HSE06+SOC predicts that holes in GaAlSe3 (Cc) has a Seebeck coefficient (1e+18 cm⁻³ doping, 600 K) of 673 μV/K, a Seebeck coefficient (1e+19 cm⁻³ doping, 600 K) of 476 μV/K, a Seebeck coefficient (1e+20 cm⁻³ doping, 600 K) of 283 μV/K and a Seebeck coefficient (1e+21 cm⁻³ doping, 600 K) of 111 μV/K.

HSE06+SOC gives electrons in Sr2(CN2)Cl2 (C2/m) a Seebeck coefficient (1e+18 cm⁻³ doping, 600 K) of -492 μV/K, a Seebeck coefficient (1e+19 cm⁻³ doping, 600 K) of -296 μV/K, a Seebeck coefficient (1e+20 cm⁻³ doping, 600 K) of -124 μV/K and a Seebeck coefficient (1e+21 cm⁻³ doping, 600 K) of -65 μV/K.